Formula; Space group; Case; Functional; (11-20) out-of-plane strain [%]
NiO; R-3m, rhombohedral; under biaxial strain of +3% in the (11-20) plane; GGA-PBEsol; -3.086
IrTe2; P-3m1; -1.5% biaxial strain in the (11-20) plane; r2SCAN+D3(BJ); 1.207
Co3InSnS2; R-3m; +3% biaxial strain in the (11-20) plane; GGA-PBE; -1.514
LaFeNi₄; P-6m2, hexagonal; under biaxial strain of +1.2% in the (11-20) plane; GGA-PBEsol; -1.155
MgGeO₃; R32, rhombohedral; under biaxial strain of +0.8% in the (11-20) plane; r²SCAN; -0.554
Nb₂AlC MAX phase; -; under biaxial strain of -2% in the (11-20) plane; GGA-PBE; 1.477
19H-SiC; -; under biaxial strain of +1.5% in the (11-20) plane; r²SCAN; -0.402
HfZr₂Ti₃N₆; P3m1, trigonal; under biaxial strain of -0.5% in the (11-20) plane; GGA-PBE; 0.341
TaNbN₂; P-6m2, hexagonal; under biaxial strain of +3% in the (11-20) plane; GGA-PBE; -1.676
TaNbC; P-3m1, trigonal; under biaxial strain of +1.5% in the (11-20) plane; GGA-PBE; -0.904
wurtzite AlP; -; under biaxial strain of -3.6% in the (11-20) plane; r²SCAN; 2.791
InAlO₃; R3c, rhombohedral; under biaxial strain of +3% in the (11-20) plane; GGA-PBEsol; -2.010
ScAlO3; R32; +1.5% biaxial strain in the (11-20) plane; GGA-PBEsol; -1.154
Mg2STe; P3m1; +2.4% biaxial strain in the (11-20) plane; GGA-PBE; -2.055
HgMg₃S₂Se₂; P3m1, trigonal; under biaxial strain of -1% in the (11-20) plane; r²SCAN; 1.082
Au₂CuInSn; P3m1, trigonal; under biaxial strain of -1.5% in the (11-20) plane; r²SCAN; 2.301
TiNb₂MoN₄; P3m1, trigonal; under biaxial strain of -0.5% in the (11-20) plane; r²SCAN; 0.356
SiGe; P3m1; +3% biaxial strain in the (11-20) plane; GGA-PBEsol; -1.257
Co₃Ni₄Ge₄; P3m1, trigonal; under biaxial strain of -0.5% in the (11-20) plane; GGA-PBEsol; 0.478
VPbS₂; P6₃/mmc, hexagonal; under biaxial strain of -2% in the (11-20) plane; r²SCAN; 0.952
Ti8C5; R-3m; -0.5% biaxial strain in the (11-20) plane; GGA-PBEsol; 0.251
La₅YO₉; P3m1, trigonal; under biaxial strain of +0.75% in the (11-20) plane; GGA-PBE; -0.765
LiNbO2; P63/mmc; -0.5% biaxial strain in the (11-20) plane; GGA-PBEsol; 0.187
AlGaN2; P3m1; -3% biaxial strain in the (11-20) plane; r²SCAN; 2.166